Computed values

We ran TASK on a S atom occupying a Cl lattice site (SCl) (12-fold site) in Ba2SrCl6 (space group P-62m) (dopant: S, 5.56%) and found that its net spin moment of the cell is 1 μB and its largest spin moment on one atom is 0.468 μB.

We ran r2SCAN meta-GGA on V substituting for In in PdIn (space group Pm-3m) (1 in 16) (remark: doubtful) and found that its net spin moment of the cell is 2.989 μB.

When a Ni atom occupying a Cu lattice site (NiCu) in Cu2SiS3 (space group Cmc2_1) (1/12 substitution) is calculated with r²SCAN+rVV10, the net spin moment of the cell is 1 μB and the largest spin moment on one atom is 0.891 μB.

We ran PBE0 on Nb substituting for Sn in alpha-SnS (space group Pnma) (1 in 16) and found that its net spin moment of the cell is 3 μB and its largest spin moment on one atom is 1.809 μB.

When a Si atom occupying an O lattice site (SiO) (next to 1 Zr) in Ruddlesden-Popper Ba2ZrO4 (1/20 substitution) is calculated with TM, the net spin moment of the cell is 2 μB and the largest spin moment on one atom is 0.461 μB.

When a neutral Ca monovacancy (VCa) in double perovskite CaHe2ZrF6 (40 atoms per supercell) is calculated with DFT (PBEsol), the net spin moment of the cell is 2 μB.

We ran DFT (PBEsol) on a Nb atom occupying a Hf lattice site (NbHf) in Ba3Hf2ZrO9 (space group P-3m1) (1/6 substitution) (remark: doubtful: the moment doesn't fit the electron count, so bands are partly filled on this k-mesh) and found that its net spin moment of the cell is 0.778 μB and its largest spin moment on one atom is 0.246 μB.

We ran SCAN+rVV10 on a neutral Sc monovacancy (VSc) (site 2 of 2) in Sc2In3AlN6 (space group Pmm2) (48 atoms per supercell) (remark: doubtful: the moment doesn't fit the electron count, so bands are partly filled on this k-mesh) and found that its net spin moment of the cell is 2.372 μB and its largest spin moment on one atom is 0.297 μB.